Calculated properties

At the rev-vdW-DF2 level, cubic RuTiV2 (F-43m) shows an electronic DOS in a window of about ±0.4 eV centered on the Fermi energy of 1.175 states/eV per atom.

At the PBEsol level, hexagonal Cu3Ge2Sr (P63/mmc) shows an electronic DOS in a window of about ±0.4 eV centered on the Fermi energy of 0.383 states/eV per atom.

At the r2SCAN level, a nickel-on-copper substitution (Ni_Cu) (site 1 of 2) in tetragonal Cu2In2PdPtZr2 (P-4m2) (1 in every 8 substituted) shows an electronic DOS in a window of about ±0.4 eV centered on the Fermi energy of 0.429 states/eV per atom.

At the r2SCAN level, hexagonal Ga2Mg5Zn (P63/mmc) shows an electronic DOS in a window of about ±0.4 eV centered on the Fermi energy of 0.250 states/eV per atom.